DFT results

r2SCAN+rVV10 gives amorphous Zn–In–O (30.4 at.% Zn, 15.7 at.% In and 53.9 at.% O) (remark: a learned potential made the glass) a Cahill-Pohl minimum thermal conductivity at 300 K of 0.89 W/(m K), a Cahill-Pohl minimum thermal conductivity at high temperature of 0.99 W/(m K), a longitudinal speed of sound of 4.91 km/s and a transverse speed of sound of 2.40 km/s.